At the HSE06@PBE level, Al2ZnO4 spinel (+1.5% strain applied along the [111] axis) shows a calculated smallest direct gap of 5.782 eV.
At the PBEsol level, Pb5STe4 (space group I4/mmm) (1 GPa) shows a calculated smallest direct gap of 0.233 eV.
At the r2SCAN+rVV10 level, GeBi2S2Te2 (space group R3m) shows a calculated smallest direct gap of 0.746 eV.
At the GFN1-xTB (tight binding) level, an isolated sheet of WMoS4 (in-plane εxx = εyy = +1.5%) shows a calculated smallest direct gap of 1.553 eV.
At the LDA level, AgLiNb2O6 (space group R3) (on the lattice of NaLiNb2O6) shows a calculated smallest direct gap of 1.846 eV.
According to HSE06, AlB3As4 (space group P-43m) (-4.5% biaxial strain in the (001) plane) has a calculated smallest direct gap of 1.133 eV.
According to r2SCAN, SnHfSr2O6 (space group I4/m) (-1% strain applied along the [110] axis) has a calculated smallest direct gap of 5.041 eV.
According to HSE06@PBE, ZrHfO4 (space group P-4m2) has a calculated smallest direct gap of 6.457 eV.
According to GW (G0W0 from PBE), HfPbLi2Se4 (space group Pmm2) (3 GPa) has a calculated smallest direct gap of 1.091 eV.
At the PBE0@PBE level, Cd3ZnS4 (space group Cm) shows a calculated smallest direct gap of 3.013 eV.
When unstrained AlN (wurtzite, P63mc) is measured, the band gap is 6.28 eV (300 K). According to GW (G0W0 from PBE), w-AlN (biaxially strained by -4.5% in the (11-20) plane) has a calculated smallest direct gap of 6.030 eV.
At the PBE+D4 level, Al2PAs (space group Cm) (using the Ga2PAs cell parameters) shows a calculated smallest direct gap of 1.779 eV.
At the HSE06 level, a sheet of InGaSe2 shows a calculated smallest direct gap of 2.350 eV.
According to HSE06@PBE, GeSiO4 (space group C2) (at 12 GPa) has a calculated smallest direct gap of 6.174 eV.
According to PBE, B4PSb3 (space group Cm) has a calculated smallest direct gap of 0.667 eV.
According to GW (G0W0 from PBE), ZnCdMgO3 (space group Imm2) (+3% strain applied along the [100] axis) has a calculated smallest direct gap of 1.743 eV.